Calculated properties

Q: What does r²SCAN with HSE06 band edges give for Cd on Al's site in Ga3AlP4 (P-43m) (an ordered alloy, in the growth that favours it most, with chemical potentials relative to the elements of -0.07 eV for Cd and -1.23 eV for Al) (remark: not checked against measurements)?
A: The formation energy with Fermi level at valence band top (charge 0) is 1.36 eV, the formation energy with Fermi level at valence band top (charge -1) is 1.56 eV and the formation energy with Fermi level in mid gap is 0.42 eV.

Q: What does r²SCAN with HSE06 band edges give for Rh$_{\mathrm{Mg}}$ in rutile magnesium fluoride (at the chemical-potential limit giving the lowest formation energy, Δμ(Rh) = 0 eV, Δμ(Mg) = -6.68 eV (elemental references)) (remark: not checked against measurements)?
A: The formation energy with Fermi level at valence band top (charge +1) is -3.57 eV, the formation energy with Fermi level at valence band top (charge 0) is 1.12 eV, the formation energy with Fermi level at valence band top (charge -1) is 7.78 eV, the formation energy with Fermi level at valence band top (charge -2) is 17.87 eV and the formation energy with Fermi level in mid gap is 1.12 eV.

Q: What does r²SCAN with HSE06 band edges + a polaron self-interaction correction give for Rh on Al's site in zinc-blende AlP (F-43m) (in the growth that favours it most, with chemical potentials relative to the elements of -1.3 eV for Rh and -1.03 eV for Al) (remark: not checked against measurements)?
A: The formation energy with Fermi level at valence band top (charge +1) is 1.68 eV.

Q: What does r²SCAN with HSE06 band edges give for Li$_{\mathrm{i}}$ in luzonite Ga$_{3}$AlAs$_{4}$ (P$\bar{4}$3m, no. 215) (chemically ordered alloy, growth conditions giving the lowest formation energy, Δμ(Li) = -0.87 eV with respect to elemental Li) (remark: a lower state may be missing; not checked against measurements)?
A: The formation energy with Fermi level at valence band top (charge +1) is -0.37 eV and the formation energy with Fermi level in mid gap is 0.47 eV.

Task: estimate the r²SCAN with HSE06 band edges result for Ca$_{\mathrm{Ta}}$ in tantalum(V) nitride (Cmcm, no. 63) (site 4c, CN = 6 (N), d$_{mean}$ = 2.08 Å, Δμ(Ca) = -2.25 eV, Δμ(Ta) = -1.68 eV vs. elemental references) (remark: a lower state may be missing; not checked against measurements).
Answer: formation energy with Fermi level at valence band top (charge -3) 7.55 eV and formation energy with Fermi level in mid gap 4.14 eV

Task: estimate the HSE06 result for N$_{\mathrm{i}}$ in hexagonal lanthana (using elemental reference phases for the atomic chemical potentials) (remark: a lower state may be missing; not checked against measurements).
Answer: formation energy with Fermi level at valence band top (charge +2) -0.27 eV

Q: What does r²SCAN with HSE06 band edges give for Se on Sb's site in Al8SbAs7 (F-43m) (an ordered alloy, in the growth that favours it most, with chemical potentials relative to the elements of -1.68 eV for Se and -0.54 eV for Sb) (remark: not checked against measurements)?
A: The formation energy with Fermi level at valence band top (charge +1) is -1.18 eV, the formation energy with Fermi level at valence band top (charge -1) is 2.64 eV and the formation energy with Fermi level in mid gap is -0.35 eV.

Task: estimate the r²SCAN+rVV10 with HSE06 band edges result for H$_{\mathrm{i}}$ in clausthalite (lead(II) selenide) (under the most favourable growth conditions for the dopant, Δμ_H = -0.71 eV relative to the elemental phase) (remark: not checked against measurements).
Answer: formation energy with Fermi level at valence band top (charge +1) 1.36 eV, formation energy with Fermi level at valence band top (charge -1) 2.59 eV and formation energy with Fermi level in mid gap 1.72 eV